crystal & case & method & remark & result \\
\hline
aqueous Mo-O scission with Cl⁻ as the etching species (MoO₂(OH)-OMoO₂OH cluster for MoO₃) & 1 M etchant, 3 more waters treated explicitly, bond from the metal to the incoming group forms first & LC-ωPBE-D3(BJ)/SMD//B3LYP-D4 & this method missed its lab check; the vibrations don't confirm a saddle; includes the metal's uptake of water; the metal may hold too few waters; forms with a further bridge, which can be much lower, were left out & ΔG(isolated reactants → transition state 2) for cleavage of the Mo–O bond at 25 °C 22.1 kJ/mol \\
aqueous hydrolysis of the silicon model compound SiH(SiH₃)₂-SiH₃ at the Si-Si bond & neat H₂O, direct path not via an adduct, 3 added explicit H₂O & DLPNO-CCSD(T)/CBS//B3LYP-D4 plus ωB97M-V/SMD solvation & this method missed its lab check; in ωB97M-V/SMD it lies below a neighboring minimum, so is no barrier from that side & Gibbs free energy change from the isolated reactants to the second transition state (involving 2 H transfers) at 25 °C 143.8 kJ/mol \\
silicon nitride wet-etch step in which water, aided by H₃PO₄, cleaves the Si-N bond of the model cluster Si(NH₂)₃-NHSi(NH₂)₃ in aqueous solution & 3 additional explicit water molecules, 1 M etchant, associative mechanism & r²SCAN-D4/SMD//B3LYP-D4 & this method missed its lab check; in ωB97M-V/SMD it lies below a neighboring minimum, so is no barrier from that side & Gibbs free energy change from the isolated reactants to the second transition state (hydrogen transfer) at 25 °C -45.5 kJ/mol \\
the aqueous cleavage of the Si-N bond of Si(NH2)2F-NHSiH3 (a cluster model of silicon nitride) by water & 1 further explicit water, in pure water, associative path & LC-ωPBE-D3(BJ)/SMD//B3LYP-D4 & this method missed its lab check; in ωB97M-V/SMD it lies below a neighboring minimum, so is no barrier from that side & Gibbs free energy change from the isolated reactants to the second transition state (hydrogen transfer) at 25 °C 36.7 kJ/mol; relative Gibbs energy of the third transition state (hydrogen transfer, 25 °C, separated reactants = 0) 37.7 kJ/mol \\
breaking of the Si-N bond by OH⁻(aq) in SiN_x modeled as the cluster Si(OH)₃-NH₂ & no further explicit waters, etchant at 1 mol/L, associative path & LC-ωPBE-D3(BJ)/SMD//B3LYP-D4 & this method missed its lab check; in ωB97M-V/SMD it lies below a neighboring minimum, so is no barrier from that side; with so few waters the separated reactants lie too high, so the etchant seems too reactive & ΔG(isolated reactants → transition state 2) for cleavage of the Si–N bond at 25 °C -13.5 kJ/mol \\
the aqueous cleavage of the Si-N bond of Si(NH2)3-NHCH3 (a cluster model of SiCN) by OH⁻ & 3 further explicit waters, etchant at 1 mol/L, associative path & LC-ωPBE-D3(BJ)/SMD//B3LYP-D4 & this method missed its lab check; in ωB97M-V/SMD it lies below a neighboring minimum, so is no barrier from that side & Gibbs free energy change from the isolated reactants to the second transition state (hydrogen transfer) at 25 °C 47.1 kJ/mol; Gibbs free energy of TS3 (Si-N bond cleavage) relative to the separated reactants at 25 °C 27.0 kJ/mol \\
aqueous Si(CH₂SiH₃)(OH)₂-CH₂SiH₃ + H₃O⁺ acid hydrolysis reaction (Si–C cleavage, cluster model of SiC or SiCO) & 3 extra explicit H2O, [etchant] = 1 M, direct route, no adduct & ωB97M-V/C-PCM//B3LYP-D4 & this method missed its lab check; no saddle was found, so a constrained structure stands in for it; probably too high, as the hydronium must stay beside the bond & Gibbs energy of the second transition state relative to the separated reactants (Si-O forms and Si-C breaks, 25 °C) 151.5 kJ/mol \\
silicon nitride wet-etch step in which aqueous HF with acetic acid breaks the Si-N bond of the model cluster Si(NHSiH₃)₂F-NHSiH₃ & 3 additional explicit water molecules, 1 M preassociated etchant, associative pathway & PBE0-D3(BJ)/SMD//B3LYP-D4 & this method missed its lab check; in ωB97M-V/SMD it lies below a neighboring minimum, so is no barrier from that side & Gibbs free energy change from the isolated reactants to the second transition state (hydrogen transfer) at 25 °C 20.5 kJ/mol \\
aqueous cleavage of the Si-O bond of Si(OH)3-OAl(OH)3⁻ (a cluster model of a silicate of Al) by HF with H3O⁺ & 3 additional explicit water molecules, 1 M preassociated etchant, associative pathway & ωB97M-V/SMD//B3LYP-D4 & this method missed its lab check; in ωB97M-V/SMD it lies below a neighboring minimum, so is no barrier from that side; includes the metal's uptake of water; the metal may hold too few waters; forms with a further bridge, which can be much lower, were left out & Gibbs free energy change from the isolated reactants to the second transition state (involving 2 H transfers) at 25 °C -5.5 kJ/mol; ΔG(TS4) vs. separated reactants (H transfer, 25 °C) -6.9 kJ/mol \\
reaction SiH(SiH₃)(OH)-SiH₃ + F⁻ (Si-Si cleavage, aqueous, Si cluster model) & 3 additional explicit water molecules, 1 M etchant, associative mechanism & r²SCAN-D4/SMD//B3LYP-D4 & this method missed its lab check; no saddle was found, so a constrained structure stands in for it & free energy of the Si–Si cleavage transition state TS2 at 25 °C relative to the reactants at infinite separation 56.3 kJ/mol \\
aqueous H₂O₂/H₃O⁺ oxidation of the In-P bond in the InP model cluster In(OH)₂(H₂O)-PH₂ & +3 explicit H2O, [preassociated etchant] = 1 M, stepwise oxidation & LC-ωPBE-D3(BJ)/SMD//B3LYP-D4 & this method missed its lab check; no saddle was found, so a constrained structure stands in for it; includes the metal's uptake of water; the metal may hold too few waters & Gibbs free energy of TS2 (In–O bond formation) relative to the separated reactants at 25 °C -347.4 kJ/mol \\
HF-mediated Ge–O bond scission in the SiGe model cluster GeH₂(SiH₃)-OH in water & 3 additional explicit water molecules, 1 M etchant, associative mechanism & PBE0-D3(BJ)/SMD//B3LYP-D4 & this method missed its lab check; no saddle was found, so a constrained structure stands in for it & ΔG(isolated reactants → transition state 2) for cleavage of the Ge–O bond at 25 °C 19.5 kJ/mol \\
the aqueous cleavage of the Si-O bond of Si(NHSiH3)2(OH)-OSiH3 (a cluster model of silicon oxynitride) by water (helped by H3PO4) & 3 further explicit waters, etchant at 1 mol/L, associative path & LC-ωPBE-D3(BJ)/SMD//B3LYP-D4 & this method missed its lab check; in ωB97M-V/SMD it lies below a neighboring minimum, so is no barrier from that side & Gibbs free energy change from the isolated reactants to the second transition state (hydrogen transfer) at 25 °C 28.7 kJ/mol; relative Gibbs energy of the third transition state (hydrogen transfer, 25 °C, separated reactants = 0) 48.1 kJ/mol \\
Si–H bond cleavage in the silicon cluster model SiH(SiH₃)₂-H by OH⁻ in aqueous solution & 2 additional explicit water molecules, 1 M etchant, associative mechanism & LC-ωPBE-D3(BJ)/SMD//B3LYP-D4 & this method missed its lab check; no saddle was found, so a constrained structure stands in for it & ΔG(isolated reactants → transition state 2) for cleavage of the Si–H bond at 25 °C 69.5 kJ/mol \\
rupture of the Ge–H bond in Ge(GeH₃)F₂-H (a cluster representing germanium) on reaction with HF₂⁻ in aqueous medium & 3 additional explicit water molecules, 1 M etchant, associative mechanism & LC-ωPBE-D3(BJ)/SMD//B3LYP-D4 & this method missed its lab check; in ωB97M-V/SMD it lies below a neighboring minimum, so is no barrier from that side & ΔG(isolated reactants → TS2) at 25 °C (Ge-F formation and 2 H transfers in TS2) 63.1 kJ/mol \\
H₃PO₄-assisted hydrolysis of the Si–N bond in the silicon oxynitride cluster model Si(OSiH₃)₂(OH)-NHSiH₃ in aqueous solution & 3 additional explicit water molecules, 1 M etchant, associative mechanism & PBE0-D3(BJ)/SMD//B3LYP-D4 & this method missed its lab check; in ωB97M-V/SMD it lies below a neighboring minimum, so is no barrier from that side & Gibbs free energy change from the isolated reactants to the second transition state (hydrogen transfer) at 25 °C 33.0 kJ/mol; Gibbs free energy of TS3 (Si-N bond cleavage) relative to the separated reactants at 25 °C 31.5 kJ/mol \\
B-O bond cleavage in B(OH)₂-OSi(OH)₃ (a borosilicate glass cluster model) by HF with H₃O⁺ in aqueous solution & 3 additional explicit water molecules, 1 M preassociated etchant, associative pathway & DLPNO-CCSD(T)/CBS//B3LYP-D4 plus ωB97M-V/SMD solvation & this method missed its lab check; in ωB97M-V/SMD it lies below a neighboring minimum, so is no barrier from that side & Gibbs free energy change from the isolated reactants to the second transition state (hydrogen transfer) at 25 °C 14.8 kJ/mol \\
aqueous-phase Ge–O bond scission by HF + H₃O⁺ in the GeO₂ model cluster GeCl₃-OGeH₃ & 3 additional explicit water molecules, 1 M preassociated etchant, associative pathway & ωB97M-V/SMD//B3LYP-D4 & this method missed its lab check; in ωB97M-V/SMD it lies below a neighboring minimum, so is no barrier from that side & Gibbs free energy change from the isolated reactants to the second transition state (hydrogen transfer) at 25 °C 33.7 kJ/mol \\
breaking of the Si–O bond in the SiO₂ model compound Si(OSiH₃)₃-OH by HF combined with H₃PO₄ under aqueous conditions & 3 additional explicit water molecules, 1 M preassociated etchant, associative pathway & ωB97M-V/C-PCM//B3LYP-D4 & this method missed its lab check; in ωB97M-V/SMD it lies below a neighboring minimum, so is no barrier from that side & Gibbs free energy change from the isolated reactants to the second transition state (hydrogen transfer) at 25 °C 40.4 kJ/mol; G_rel of the 3rd TS (2 H transfers, T = 25 °C, separated reactants as reference) 41.0 kJ/mol \\
aqueous cleavage of the Si-N bond of Si(OH)-NH at a corner of the cage Si4(NH)6, whose other corners bear H (a cluster model of silicon nitride) by acid hydrolysis with H3O⁺ & 3 additional explicit water molecules, 1 M etchant, associative mechanism & ωB97M-V/C-PCM//B3LYP-D4 & this method missed its lab check; in ωB97M-V/SMD it lies below a neighboring minimum, so is no barrier from that side & ΔG(TS2, Si–N cleavage + H transfer) vs. separated reactants at 25 °C -18.3 kJ/mol \\
the aqueous oxidation of the Si-H bond of Si(SiH3)(SnH3)(OH)-H (a cluster model of SiGeSn) by HO2⁻ & 3 further explicit waters, etchant at 1 mol/L, multistep oxidation & ωB97M-V/C-PCM//B3LYP-D4 & this method missed its lab check; probably too high, as this functional overestimates saddles with a long O-O bond & Gibbs energy of the second transition state relative to the separated reactants (H-O forms, Si-H breaks, O-O breaks and 2 H transfers, 25 °C) 58.3 kJ/mol \\
the aqueous cleavage of the Ti-O bond of Ti(OH)3-OTi(OH)3 (a cluster model of TiO2) by H2SO4 & 3 further explicit waters, etchant at 1 mol/L, its parts already together, a path on which the metal first binds the new group & ωB97M-V/SMD//B3LYP-D4 & this method missed its lab check; in ωB97M-V/SMD it lies below a neighboring minimum, so is no barrier from that side; includes the metal's uptake of water; the metal may hold too few waters; forms with a further bridge, which can be much lower, were left out & ΔG(isolated reactants → transition state 2) for cleavage of the Ti–O bond at 25 °C -16.2 kJ/mol \\
the aqueous cleavage of the Si-O bond of Si(OSiH3)(OH)2-OSiH3 (a cluster model of SiO2) by water (helped by H3PO4) & 3 further explicit waters, etchant at 1 mol/L, associative path & LC-ωPBE-D3(BJ)/SMD//B3LYP-D4 & this method missed its lab check; in ωB97M-V/SMD it lies below a neighboring minimum, so is no barrier from that side & Gibbs free energy change from the isolated reactants to the second transition state (involving 2 H transfers) at 25 °C 75.2 kJ/mol; G(TS3, Si-O breaking + H transfer) − G(separated reactants) at 25 °C 80.1 kJ/mol \\
the aqueous cleavage of the Si-Ge bond of SiH2(GeH3)-GeH3 (a cluster model of SiGe) by HO2⁻ (keeping its O-O bond) & 3 further explicit waters, etchant at 1 mol/L, associative path & PBE0-D3(BJ)/SMD//B3LYP-D4 & this method missed its lab check; no saddle was found, so a constrained structure stands in for it & ΔG(isolated reactants → transition state 2) for cleavage of the Si–Ge bond at 25 °C 48.2 kJ/mol \\
breaking of the Si-N bond by HF₂⁻(aq) in SiN_x modeled as the cluster Si(NH₂)₃-NHSi(NH₂)₃ & 3 additional explicit water molecules, 1 M etchant, associative mechanism & ωB97M-V/C-PCM//B3LYP-D4 & this method missed its lab check; in ωB97M-V/SMD it lies below a neighboring minimum, so is no barrier from that side & Gibbs free energy change from the isolated reactants to the second transition state (hydrogen transfer) at 25 °C 41.4 kJ/mol \\
the aqueous cleavage of the Si-Si bond of Si(BH3⁻)(SiH3)(OH)-SiH3 (a cluster model of silicon with boron) by OH⁻ & 3 further explicit waters, etchant at 1 mol/L, associative path & DLPNO-CCSD(T)/CBS//B3LYP-D4 plus ωB97M-V/SMD solvation & this method missed its lab check; in ωB97M-V/SMD it lies below a neighboring minimum, so is no barrier from that side; continuum solvation is poor at so high a charge & free energy of the Si–Si cleavage transition state TS2 at 25 °C relative to the reactants at infinite separation 69.0 kJ/mol \\
the aqueous cleavage of the Si-O bond of Si(OSiH3)(OH)2-OSiH3 (a cluster model of SiO2) by HF with H3PO4 & 3 further explicit waters, etchant at 1 mol/L, its parts already together, associative path & LC-ωPBE-D3(BJ)/SMD//B3LYP-D4 & this method missed its lab check; in ωB97M-V/SMD it lies below a neighboring minimum, so is no barrier from that side & Gibbs free energy change from the isolated reactants to the second transition state (hydrogen transfer) at 25 °C 38.0 kJ/mol \\
attack of aqueous HF₂⁻ that breaks the Si–Si bond of the Si cluster model SiH₃-SiH₃ & 3 additional explicit water molecules, 1 M etchant, associative mechanism & DLPNO-CCSD(T)/CBS//B3LYP-D4 plus ωB97M-V/SMD solvation & this method missed its lab check; no saddle was found, so a constrained structure stands in for it; in ωB97M-V/SMD it lies below a neighboring minimum, so is no barrier from that side & free energy of the Si–Si cleavage transition state TS2 at 25 °C relative to the reactants at infinite separation 96.8 kJ/mol \\
HF-mediated Si–N bond scission in the SiCN model cluster Si(CH₃)₂(NH₂)-NHSiH₃ in water & 3 additional explicit water molecules, 1 M etchant, associative mechanism & LC-ωPBE-D3(BJ)/SMD//B3LYP-D4 & this method missed its lab check; in ωB97M-V/SMD it lies below a neighboring minimum, so is no barrier from that side & Gibbs free energy change from the isolated reactants to the second transition state (hydrogen transfer) at 25 °C 20.5 kJ/mol \\
aqueous-phase silicon–carbon bond oxidation of Si(OSiH₃)₃-CH₃ (a model cluster for a low-dielectric-constant organosilicate) with H₂SO₅ as the oxidant & +3 explicit H2O, [preassociated etchant] = 1 M, stepwise oxidation & ωB97M-V/C-PCM//B3LYP-D4 & this method missed its lab check; probably too high, as this functional overestimates saddles with a long O-O bond & Gibbs energy of the second transition state relative to the separated reactants (C-O forms, Si-C breaks, O-O breaks and H transfer, 25 °C) 171.7 kJ/mol \\
Ge-Si bond oxidation in an aqueous medium with HO₂⁻ as the oxidant (SiGe represented by a Ge(SiH₃)(OH)₂-SiH₃ cluster) & no extra waters treated explicitly, 1 molar etchant, oxidation in multiple steps & DLPNO-CCSD(T)/CBS//B3LYP-D4 plus ωB97M-V/SMD solvation & this method missed its lab check; no saddle was found, so a constrained structure stands in for it; with so few waters the separated reactants lie too high, so the etchant seems too reactive & ΔG(isolated reactants → transition state 2) for cleavage of the Ge–Si bond at 25 °C -30.5 kJ/mol \\
silicon nitride wet-etch step in which aqueous H₃O⁺ breaks the Si-N bond of the model cluster Si(OH)₃-NH₂ by acid hydrolysis & 4 additional explicit water molecules, 1 M etchant, associative mechanism & ωB97M-V/SMD//B3LYP-D4 & this method missed its lab check; in ωB97M-V/SMD it lies below a neighboring minimum, so is no barrier from that side & Gibbs free energy change from the isolated reactants to the second transition state (hydrogen transfer) at 25 °C -12.3 kJ/mol \\